DFT results

| crystal | symmetry | theory | magnetic moment [μB/atom] |
|---|---|---|---|
| TiRuGe | P-62m | r²SCAN | 0.00 |